Simulation summary

According to r2SCAN, a Zn atom (bonded to 4 O; 3.64 Å from the defect) at interstitial H (charge -1; as a hydroxyl; nearest metals Zn at 2.3 Å, Zn at 2.5 Å, Zn at 2.6 Å, In at 2.7 Å and Ga at 3.3 Å) in InGaZnO4 in the amorphous state (remark: such values missed their lab check; a learned potential made the glass; it may ionize in a larger cell; metals trap two of the electrons, and in HSE06 such forms are almost never as stable as charge +1) has a ⁶⁷Zn quadrupolar coupling constant C_Q of 16.8 MHz and an asymmetry η_Q of the quadrupole coupling tensor of 0.09.